Calculations on the reaction O-H* + SiCl4 → O-SiCl3* + HCl (first ligand exchange) on a-SiO$_{2}$ with 4.1 OH/nm² (lateral cell area of 1.45 nm²) with r2SCAN+rVV10 (remark: one patch of a glass that a learned potential made) yield a TS distance between the H and Cl atoms that become bonded of 2.40 Å, a TS distance between the Si and O atoms that become bonded of 1.90 Å, a TS distance between the H and O atoms that become bonded of 1.44 Å, a transition-state interatomic distance of the O–H bond broken in the reaction, smaller of two values of 0.98 Å, a transition-state interatomic distance of the O–H bond broken in the reaction, larger of two values of 1.05 Å and a TS bond length of the Si–Cl bond that is cleaved of 2.26 Å.
With r2SCAN+rVV10, we obtain for the reaction O-H* + HfCl4 → O-HfCl3* + HCl on Si(100)-(2×1), with one OH and one H on each dimer, and every OH on the same side of the row (1.18 nm² cell) a H–Cl separation at the saddle point for the bond that forms of 1.35 Å, a Hf–O separation at the saddle point for the bond that forms of 2.04 Å, a d$_{TS}$(O–H) of the bond cleaved in the reaction of 1.63 Å, a d$_{TS}$(Hf–Cl) of the bond cleaved in the reaction of 2.76 Å, a lower bound on the imaginary frequency along the reaction coordinate at the transition state of 152 cm^-1 and a zero-point vibrational energy (ZPVE) correction to the transition-state energy vs separated reactants of -0.07 eV.